First-principles data

Compound; Symmetry; System; Method; Remark; Result
ScBi2FeO6; No. 146; -; SevenNet-0 (machine-learned potential); -; bulk modulus 79 GPa
Cs3TlCl6; Fm-3m; -; GGA-PBEsol; -; "lattice constant a 11.49 Å; density 3.570 g/cm³; mean distance to the nearest neighbour 2.939 Å"
ordered Si0.125Ge0.875; No. 156; -4.5% strain along the [0001] axis, no transverse cell relaxation; GFN1-xTB (tight binding); without LO-TO splitting; highest zone-center phonon 350 cm⁻¹
MgGeN2; R3m; at 5 GPa; PET-OMAD-S (machine-learned potential); -; volume 12 Å³ per atom
Zr3VO8; Pm-3m; at 2 GPa; LDA; -; "density of states within about 0.4 eV of the Fermi level 0.213 states/eV per atom; spin polarisation near the Fermi level 99.45 %; largest spin moment on one atom 1.022 μB"
HfV2C2Si; No. 156; -1.2% isotropic strain within the (0001) plane; PET-OMat-S (machine-learned potential); -; "energy relative to the unstrained cell 3.206 meV/atom; mean in-plane stress, positive in tension -3.498 GPa"
GdNi2Ga2Al; P6/mmm; -; PBE+U; -; largest spin moment on one atom 6.940 μB
MgSn3O4; Pmm2; -; PBE+D3(BJ); -; hole mass (harmonic mean over directions) 0.700 m_e